Calculated properties

r2SCAN+SOC run on 6H-CdI2 in P3m1, n-type carriers finished: S (300 K, doping 1e+18 cm⁻³) = -523 μV/K, S (300 K, doping 1e+19 cm⁻³) = -326 μV/K, S (300 K, doping 1e+20 cm⁻³) = -142 μV/K, S (300 K, doping 1e+21 cm⁻³) = -41 μV/K
HSE06+SOC run on AgScS2O8 in C2/m, n-type carriers finished: S (300 K, doping 1e+18 cm⁻³) = -657 μV/K, S (300 K, doping 1e+19 cm⁻³) = -459 μV/K, S (300 K, doping 1e+20 cm⁻³) = -266 μV/K, S (300 K, doping 1e+21 cm⁻³) = -108 μV/K
HSE06+SOC run on SrZnOSe in P63mc, holes finished: S (300 K, doping 1e+18 cm⁻³) = 443 μV/K, S (300 K, doping 1e+19 cm⁻³) = 252 μV/K, S (300 K, doping 1e+20 cm⁻³) = 105 μV/K, S (300 K, doping 1e+21 cm⁻³) = 45 μV/K
r2SCAN+SOC run on AgC2N3 in P3121, p-type conduction finished: S (300 K, doping 1e+18 cm⁻³) = 727 μV/K, S (300 K, doping 1e+19 cm⁻³) = 529 μV/K, S (300 K, doping 1e+20 cm⁻³) = 332 μV/K, S (300 K, doping 1e+21 cm⁻³) = 151 μV/K
HSE06+SOC run on TlAlMo2O8 in P-3m1, holes finished: S (300 K, doping 1e+18 cm⁻³) = 694 μV/K, S (300 K, doping 1e+19 cm⁻³) = 496 μV/K, S (300 K, doping 1e+20 cm⁻³) = 302 μV/K, S (300 K, doping 1e+21 cm⁻³) = 129 μV/K
HSE06+SOC run on trigonal GeSb4Te7, p-type conduction finished: S (300 K, doping 1e+21 cm⁻³) = 10 μV/K
HSE06+SOC run on InBiO4 in P2/c, p-type conduction finished: S (300 K, doping 1e+18 cm⁻³) = 759 μV/K, S (300 K, doping 1e+19 cm⁻³) = 561 μV/K, S (300 K, doping 1e+20 cm⁻³) = 365 μV/K, S (300 K, doping 1e+21 cm⁻³) = 182 μV/K
HSE06+SOC run on Ba2Ca2P2S in I4/mmm, holes finished: S (300 K, doping 1e+21 cm⁻³) = 48 μV/K
HSE06+SOC run on Nb4Sr5O15 in P-3c1, p-type conduction (remark: The holes are so heavy that they may hop rather than move in bands, which the calculation assumes) finished: S (300 K, doping 1e+18 cm⁻³) = 780 μV/K, S (300 K, doping 1e+19 cm⁻³) = 581 μV/K, S (300 K, doping 1e+20 cm⁻³) = 383 μV/K, S (300 K, doping 1e+21 cm⁻³) = 183 μV/K
r2SCAN+SOC run on Sr2ZnZrS5 in Cmc21, holes (remark: The undoped crystal's own electrons and holes change the coefficient by 10 μV/K or more up to 10¹⁸ per cm³ at 900 K, and the second set's often at heavier doping and lower temperature too. Those values hang on the gap, and on giving electrons and holes the same relaxation time. r2SCAN usually makes a gap too narrow. HSE06 gives these bands a gap of 1.73 eV) finished: S (300 K, doping 1e+21 cm⁻³) = 51 μV/K
r2SCAN+SOC run on Sr3GeO in Pnma, n-type carriers (remark: The undoped crystal's own electrons and holes change the coefficient by 10 μV/K or more up to 10¹⁸ per cm³ at 600 K and up to 10¹⁹ at 900 K, and the second set's often at heavier doping and lower temperature too. Those values hang on the gap, and on giving electrons and holes the same relaxation time. r2SCAN usually makes a gap too narrow. HSE06 gives these bands a gap of 0.70 eV) finished: S (300 K, doping 1e+21 cm⁻³) = -25 μV/K
r2SCAN+SOC run on Bi2Ge3Se6 in R3m, holes (remark: The undoped crystal's own electrons and holes change the coefficient by 10 μV/K or more up to 10²⁰ per cm³ at 300 K, up to 10²¹ at 600 K and up to 10²¹ at 900 K, and the second set's often at heavier doping and lower temperature too. Those values, of which some even have their sign reversed, hang on the overlap, and on giving electrons and holes the same relaxation time. r2SCAN can close a real gap. HSE06 gives these bands no gap) finished: S (300 K, doping 1e+20 cm⁻³) = -3 μV/K
HSE06+SOC run on MgS in R3m, n-type carriers finished: S (300 K, doping 1e+18 cm⁻³) = -325 μV/K, S (300 K, doping 1e+19 cm⁻³) = -145 μV/K
HSE06+SOC run on beta-LaSc3(BO3)4 in R32, electrons (remark: The electrons are so heavy that they may hop rather than move in bands, which the calculation assumes) finished: S (300 K, doping 1e+18 cm⁻³) = -773 μV/K, S (300 K, doping 1e+19 cm⁻³) = -574 μV/K, S (300 K, doping 1e+20 cm⁻³) = -377 μV/K, S (300 K, doping 1e+21 cm⁻³) = -182 μV/K
HSE06+SOC run on SnZrO4 in I-4m2, p-type conduction finished: S (300 K, doping 1e+18 cm⁻³) = 700 μV/K, S (300 K, doping 1e+19 cm⁻³) = 502 μV/K, S (300 K, doping 1e+20 cm⁻³) = 308 μV/K, S (300 K, doping 1e+21 cm⁻³) = 149 μV/K
HSE06+SOC run on In4ZnP4S in R3m, p-type conduction finished: S (300 K, doping 1e+21 cm⁻³) = 25 μV/K
HSE06+SOC run on sulvanite-type VCu3Se4, n-type carriers finished: S (300 K, doping 1e+18 cm⁻³) = -681 μV/K, S (300 K, doping 1e+19 cm⁻³) = -483 μV/K, S (300 K, doping 1e+20 cm⁻³) = -288 μV/K, S (300 K, doping 1e+21 cm⁻³) = -123 μV/K
r2SCAN+SOC run on InS in P63/mmc, p-type conduction finished: S (300 K, doping 1e+21 cm⁻³) = 32 μV/K
HSE06+SOC run on CaAl12O19 in P63/mmc, electrons finished: S (300 K, doping 1e+18 cm⁻³) = -383 μV/K, S (300 K, doping 1e+19 cm⁻³) = -194 μV/K, S (300 K, doping 1e+20 cm⁻³) = -59 μV/K
r2SCAN+SOC run on Zr8Y2O19 in P-4m2, p-type conduction (remark: The holes are so heavy that they may hop rather than move in bands, which the calculation assumes) finished: S (300 K, doping 1e+18 cm⁻³) = 685 μV/K, S (300 K, doping 1e+19 cm⁻³) = 487 μV/K, S (300 K, doping 1e+20 cm⁻³) = 288 μV/K, S (300 K, doping 1e+21 cm⁻³) = 87 μV/K
HSE06+SOC run on SrLa4ON4 in I4/m, holes finished: S (300 K, doping 1e+18 cm⁻³) = 628 μV/K, S (300 K, doping 1e+19 cm⁻³) = 431 μV/K, S (300 K, doping 1e+20 cm⁻³) = 243 μV/K, S (300 K, doping 1e+21 cm⁻³) = 74 μV/K
r2SCAN+SOC run on Sr5Si2N6 in C2/c, holes finished: S (300 K, doping 1e+21 cm⁻³) = 62 μV/K
HSE06+SOC run on InYSe2 in R-3m, n-type carriers finished: S (300 K, doping 1e+18 cm⁻³) = -633 μV/K, S (300 K, doping 1e+19 cm⁻³) = -436 μV/K, S (300 K, doping 1e+20 cm⁻³) = -246 μV/K, S (300 K, doping 1e+21 cm⁻³) = -94 μV/K
r2SCAN+SOC run on IrSe2 in Pnma, p-type conduction (remark: The undoped crystal's own electrons and holes change the coefficient by 10 μV/K or more up to 10²¹ per cm³ at 300 K, up to 10²¹ at 600 K and up to 10²¹ at 900 K, and the second set's often at heavier doping and lower temperature too. Those values hang on the overlap, and on giving electrons and holes the same relaxation time. r2SCAN can close a real gap) finished: S (300 K, doping 1e+18 cm⁻³) = 17 μV/K
HSE06+SOC run on Cu2BaO4 in I41/a, p-type conduction finished: S (300 K, doping 1e+18 cm⁻³) = 755 μV/K, S (300 K, doping 1e+19 cm⁻³) = 556 μV/K, S (300 K, doping 1e+20 cm⁻³) = 359 μV/K, S (300 K, doping 1e+21 cm⁻³) = 166 μV/K
HSE06+SOC run on Ba2Lu2O5 in P4/mmm, holes finished: S (300 K, doping 1e+18 cm⁻³) = 619 μV/K, S (300 K, doping 1e+19 cm⁻³) = 421 μV/K, S (300 K, doping 1e+20 cm⁻³) = 232 μV/K, S (300 K, doping 1e+21 cm⁻³) = 131 μV/K
r2SCAN+SOC run on Bi3Sr2 in Pnna, n-type carriers (remark: The undoped crystal's own electrons and holes change the coefficient by 10 μV/K or more up to 10²¹ per cm³ at 300 K, up to 10²¹ at 600 K and up to 10²¹ at 900 K, and the second set's often at heavier doping and lower temperature too. Those values hang on the overlap, and on giving electrons and holes the same relaxation time. r2SCAN can close a real gap. HSE06 gives these bands no gap) finished: S (300 K, doping 1e+18 cm⁻³) = -9 μV/K, S (300 K, doping 1e+19 cm⁻³) = -9 μV/K
HSE06+SOC run on SnTiSr2O6 in C2/m, n-type carriers finished: S (300 K, doping 1e+20 cm⁻³) = -90 μV/K, S (300 K, doping 1e+21 cm⁻³) = -91 μV/K
HSE06+SOC run on olivine-type Al2MgS4, n-type carriers finished: S (300 K, doping 1e+21 cm⁻³) = -32 μV/K
r2SCAN+SOC run on Ba6Nb2O11 in P1, electrons finished: S (300 K, doping 1e+18 cm⁻³) = -619 μV/K, S (300 K, doping 1e+19 cm⁻³) = -422 μV/K, S (300 K, doping 1e+20 cm⁻³) = -230 μV/K, S (300 K, doping 1e+21 cm⁻³) = -82 μV/K
HSE06+SOC run on MgC2 in P42/mnm, p-type conduction finished: S (300 K, doping 1e+18 cm⁻³) = 734 μV/K, S (300 K, doping 1e+19 cm⁻³) = 536 μV/K, S (300 K, doping 1e+20 cm⁻³) = 340 μV/K, S (300 K, doping 1e+21 cm⁻³) = 158 μV/K
r2SCAN+SOC run on GaInZn2O5 in P63/mmc, p-type conduction finished: S (300 K, doping 1e+18 cm⁻³) = 698 μV/K, S (300 K, doping 1e+19 cm⁻³) = 500 μV/K, S (300 K, doping 1e+20 cm⁻³) = 307 μV/K, S (300 K, doping 1e+21 cm⁻³) = 138 μV/K